First-principles data

At the r2SCAN+SOC level, positive charge carriers (holes) in orthorhombic AgBi2InS5 (space group Cmc2_1, orthorhombic) (remark: The undoped crystal's own electrons and holes change the coefficient by 10 μV/K or more up to 10¹⁸ per cm³ at 900 K, and the second set's often at heavier doping and lower temperature too. Those values hang on the gap, and on giving electrons and holes the same relaxation time. r2SCAN usually makes a gap too narrow. HSE06 gives these bands a gap of 1.51 eV) shows a Seebeck coefficient S at T = 600 K and doping concentration 1e+18 cm⁻³ of 651 uV/K, a Seebeck coefficient S at T = 600 K and doping concentration 1e+19 cm⁻³ of 453 uV/K, a Seebeck coefficient S at T = 600 K and doping concentration 1e+20 cm⁻³ of 260 uV/K and a Seebeck coefficient S at T = 600 K and doping concentration 1e+21 cm⁻³ of 83 uV/K.
At the DFT (r2SCAN) level, monoclinic Y2Si4CN6 (space group P2_1/c, monoclinic) shows an rms displacement of Y along the a axis at 298 K of 0.070 angstrom, an RMS atomic displacement (Y, b axis, 298 K) of 0.081 angstrom, an Y c-axis RMS displacement at 298 K of 0.065 angstrom, an rms displacement of Si along the a axis at 298 K of 0.053 angstrom, an RMS atomic displacement (Si, b axis, 298 K) of 0.057 angstrom and a Si c-axis RMS displacement at 298 K of 0.053 angstrom.
At the DFT (r2SCAN) level, Sr2GaNbO6 (space group I4/m) (remark: without LO-TO splitting) shows a top zone-centre optical mode of 835 cm^-1.
At the HSE06+SOC level, positive charge carriers (holes) in trigonal BaSr2O3 (space group P-3m1, trigonal) shows a Seebeck coefficient S at T = 300 K and doping concentration 1e+18 cm⁻³ of 727 uV/K, a Seebeck coefficient S at T = 300 K and doping concentration 1e+19 cm⁻³ of 530 uV/K, a Seebeck coefficient S at T = 300 K and doping concentration 1e+20 cm⁻³ of 338 uV/K and a Seebeck coefficient S at T = 300 K and doping concentration 1e+21 cm⁻³ of 179 uV/K.
At the r2SCAN and HSE06 level, cubic Ba2ErRuO6 (space group Fm-3m, cubic) shows an ion-clamped dielectric constant of 5.03, an ε_ion of 19.7, a refractive index of 2.24, a refractive index anisotropy (Δn) of 0.000, an optical reflectivity at photon energies below E_g of 0.147 and an electronic polarizability of 19.6 Å³ per formula unit.
At the DFT (r2SCAN) level, orthorhombic CoGe2 (space group Cmce, orthorhombic) shows a 1D u_rms(Co) at 298 K of 0.070 angstrom and a 1D u_rms(Ge) at 298 K of 0.073 angstrom.
According to DFT (r2SCAN), cubic Ag3Sn2Si3P6 (space group I-43m, cubic) has an average energy of the polar longitudinal-optic modes of 20 meV.
At the r2SCAN and r2SCAN+rVV10 level, monoclinic Zn4(P2S6)3 (space group C2/m, monoclinic) shows a static relative permittivity of 6.5.